{"compound": "SiO₂ on (111)-oriented Si (structure model 2)", "system": "Si dangling bond (backed by three Si, a centre of the Pb family) near the interface, at a depth of 1.6 Å in the Si from interface 1", "method": "HSE", "remark": "one site in one model", "total spin moment in charge state 0 [μB]": 1, "length of the shortest bond formed by the Si atom, with Si, in the 0 charge state [Å]": 2.329, "IAO atomic charge of Si for the defect in charge state 0 [e]": -0.01, "largest Hirshfeld atomic magnetic moment, on Si, in charge state 0 [μB]": 0.59}
{"compound": "N on Si's site with added H near the interface of pseudomorphic Si0.75Ge0.25 on Si(001)", "system": "at a depth of 3.7 Å in the Si from interface 1", "method": "HSE", "remark": "one site in one model", "total spin moment in charge state 0 [μB]": 0.00}
{"compound": "interstitial H near the interface of amorphous HfO2 on monolayer MoS2", "system": "4.3 Å into the amorphous HfO2 from interface 1, bonded to 1 Hf + 1 O at charge +1, bonded to 2 Hf at charge -1", "method": "HSE06+D3(BJ)", "remark": "one site in one model", "total spin moment in charge state +1 [μB]": 0.00, "shortest bond length of the H atom, to O, charge state +1 [Å]": 1.013, "IAO atomic charge of H for the defect in charge state +1 [e]": 0.36}
{"compound": "near-interfacial V_O in an amorphous ZrO₂/Al₂O₃ bilayer, both layers amorphous", "system": "1.7 Å from interface 2 in a-ZrO₂, coordinated by 1 Al and 2 Zr", "method": "HSE", "remark": "one site in one model", "total spin moment in charge state 0 [μB]": 0.00, "shortest Al-Zr distance across the vacancy in charge state 0 [Å]": 3.03}